DFT results

With DFT (PBEsol), we obtain for the band of the antisymmetric P-H stretch of PH2 bonded to Ge (one mode per cell) at the reacting site after the step PH3(g) → PH2* + H* (at the two atoms of one dimer (bare Ge and bare Ge)) on clean (2 × 1) Si(001) surface (slab model with a cell area of 2.4 nm²) (remark: the product may have lower forms) a harmonic vibrational frequency of 2278 cm⁻¹.
With transition-state theory on optB88-vdW//r2SCAN+rVV10 (no better than guessing on published processes), we obtain for the initial uptake of MoO2Cl2 after the inhibitor 3-hexyne (100 Pa; a full layer wherever it stays) on bare Ru(0001) as against amorphous HfO2 with 6.7 × 10¹⁴ OH/cm² (partial pressure of the precursor: 10 Pa) (remark: r2SCAN+rVV10 missed its lab check on sticking probabilities; first steps on ideal surfaces, not a film's selectivity; one patch of a glass that a learned potential made; the limits are for a further step that takes 1 s or no time; this approach missed its lab check on selectivity; uptake on Ru(0001) is rough) a lower bound on the base-10 logarithm of the uptake rate on Ru(0001) relative to HfO2 at 250 °C of -13.3, a lower bound on the base-10 logarithm of the uptake rate on Ru(0001) relative to HfO2 at 400 °C of -14.3, a lower bound on the base-10 logarithm of the uptake rate on Ru(0001) relative to HfO2 at 550 °C of -14.8, an upper end of the range of log10(rate on Ru(0001) / rate on HfO2) for uptake at 250 °C of -7.3, an upper end of the range of log10(rate on Ru(0001) / rate on HfO2) for uptake at 400 °C of -6.5 and an upper end of the range of log10(rate on Ru(0001) / rate on HfO2) for uptake at 550 °C of -6.0.
Calculations on Hf adatom on free-standing single-layer hexagonal BN with a four-atom vacancy (one N plus its three nearest neighbours) whose 6 rim atoms are singly H-terminated (as adsorbed) with r2SCAN+rVV10 yield a QB(Hf) of 0.39 e, a m_Hirshfeld(Hf) of 1.30 μ_B, a net spin magnetization of 2 μ_B, a d_min(Hf–N) of 2.46 Å and a d_min(Hf–B) of 2.53 Å.
Calculations on MoO2Cl2 adsorbed on bare Al(111) (coverage 0.91 per nm², reacted: split into MoCl (on Al), 2 × O (on Al) and Cl (on Al), 2 Mo-O and 1 Mo-Cl bonds opened) with vdW-DF2 (remark: the same calculation in r2SCAN+rVV10 missed its lab check; other products may be lower) yield an adsorption energy of the reacted state relative to the gas-phase molecule (negative if exothermic) of -3.55 eV.
With PBE0-D3(BJ)/SMD//B3LYP-D4, we obtain for the aqueous cleavage of the Si-O bond of SiF3-OB(OH)3⁻ (a cluster model of borosilicate glass) by water (3 further explicit waters, in pure water, associative path) (remark: this method missed its lab check) a ΔG of the reactant complex vs. separated reactants (25 °C) of 9.4 kJ mol⁻¹, a G(TS1) − G(separated reactants) for Si–O formation at 25 °C of 27.7 kJ mol⁻¹, a Gibbs free energy of the first intermediate (adduct) relative to the separated reactants at 25 °C of 19.3 kJ mol⁻¹, a ΔG(IM2) relative to isolated reactants (adduct, T = 25 °C) of -1.2 kJ mol⁻¹, a relative Gibbs energy of the third transition state (hydrogen transfer, 25 °C, separated reactants = 0) of 15.9 kJ mol⁻¹ and a ΔG(separated reactants → adduct IM3) at 25 °C of 5.4 kJ mol⁻¹.
Calculations on wurtzite GaN co-doped with Mg (12.5% of cation sites) and Si (12.5% of cation sites) (0 GPa, Ga36Mg6Si6N48 quasirandom supercell, single configuration) with HSE06 on r2SCAN+rVV10 geometries (remark: this method missed its lab check) yield a calculated band gap (counting any defect levels) of 3.0 eV.
Calculations on a surface Zn atom (bonded to 3 O, and to S of the adsorbate; 1.1 Å below the adsorbate-free surface's top heavy atom) beside reacted EtSH (split into C2H5S (on Zn) and H (on O)) on hydroxylated wurtzite ZnO(0001) with a bridging OH density of 5.6 × 10¹⁴ cm⁻² (surface coverage 0.92 nm⁻²) with r2SCAN ΔSCF on r2SCAN+rVV10 geometries (remark: its lab check passed, but had no case like this; the slab has an unscreened polarization field; the slab's own field lowers the top's lines by roughly 0.2 eV against the substrate's; other products may be lower) yield a Zn 2p3/2 chemical shift referenced to the substrate's own Zn 2p3/2 line of 0.41 eV and a Zn 2p3/2 core-level shift excluding final-state screening, relative to the same line of the substrate of 0.53 eV.
With LDA on r2SCAN+rVV10 geometries, we obtain for a free-standing (100) film of 6 cation layers cut from polar orthorhombic (Pca21) Hf0.5Zr0.5O2 (polar axis c, Hf and Zr in alternate planes, at +3% biaxial strain, bare) (remark: not checked against measurements) an energy of the equally strained parent crystal relative to the unstrained bulk monoclinic (P21/c) phase of 169.9 meV per cation.